DFT results

| compound | space group | system | theory | remark | maximum zone-center phonon frequency (no LO-TO splitting) [cm⁻¹] |
|---|---|---|---|---|---|
| half-Heusler TiPdGe | - | - | r2SCAN | without LO-TO splitting | 247 |
| In2ZrTi | P4mm, tetragonal | - | HSE06 | without LO-TO splitting | 237 |
| ZnIn6SiN8 | P-42m, tetragonal | - | r2SCAN | without LO-TO splitting | 748 |
| AgLa2Y | I-4m2, tetragonal | at the lattice parameters of MgLa2Y | r2SCAN | without LO-TO splitting | 102 |
| Cs3O4F | I4/mmm, tetragonal | - | HSEsol | without LO-TO splitting | 1293 |
| Ti2V | Cmcm, orthorhombic | - | HSE06 | without LO-TO splitting | 285 |
| Ga5P2AsSb2 | I-4m2, tetragonal | - | PBEsol | without LO-TO splitting | 340 |
| Ba3SrC8 | C2, monoclinic | - | PET-OMAD-S+D3(BJ) (machine-learned potential) | without LO-TO splitting | 1865 |